Calculated properties

amorphous Ga-Zn mixed oxide with a molar Ga-to-Zn ratio of 2:1, Ga atom (bonded to 4 O; 3.87 Å from the defect) at an O vacancy holding one H (charge -1; as H on metal; the missing O was bonded to 3 Ga; nearest metals Ga at 1.7 Å, Ga at 1.8 Å, Ga at 2.2 Å, Zn at 2.9 Å and Ga at 3.1 Å) | LAK on r²SCAN geometries (remark: such values missed their lab check; a learned potential made the glass; metals trap two of the electrons) | nuclear quadrupole coupling constant C_Q of ⁷¹Ga 21.4 MHz
amorphous oxide with a metal composition of In:Ga:Zn = 2:1:2, Ga atom (bonded to 5 O; to 4 O without the defect; 3.20 Å from the defect) at an O vacancy (charge 0; the missing O was bonded to 2 In and 1 Ga; nearest metals In at 1.5 Å, In at 2.0 Å, Ga at 2.1 Å, Ga at 3.2 Å and Zn at 3.4 Å) | HSE06 on r²SCAN geometries (remark: such values missed their lab check; a learned potential made the glass) | nuclear quadrupole coupling constant C_Q of ⁷¹Ga 17.6 MHz
amorphous Ga-Zn oxide (Ga:Zn = 5:1), Ga atom (bonded to 4 O; 2.88 Å from the defect) at an O vacancy (charge +2; the missing O was bonded to 3 Ga; nearest metals Ga at 2.3 Å, Ga at 2.3 Å, Ga at 2.9 Å, Ga at 3.0 Å and Zn at 3.3 Å) | DFT-r2SCAN (remark: such values missed their lab check; a learned potential made the glass; includes a lasting rearrangement of the glass) | nuclear quadrupole coupling constant C_Q of ⁷¹Ga -14.2 MHz | electric field gradient asymmetry parameter 0.71
amorphous oxide with a metal composition of In:Ga:Zn = 1:3:2, Ga atom (bonded to 4 O; to 5 O without the defect; 2.30 Å from the defect) at an O vacancy (charge 0; the missing O was bonded to 2 Ga and 2 Zn; nearest metals Zn at 1.5 Å, Ga at 1.5 Å, Zn at 2.3 Å, Ga at 2.3 Å and Ga at 3.5 Å) | DFT-r2SCAN (remark: such values missed their lab check; a learned potential made the glass) | nuclear quadrupole coupling constant C_Q of ⁷¹Ga 21.3 MHz | electric field gradient asymmetry parameter 0.27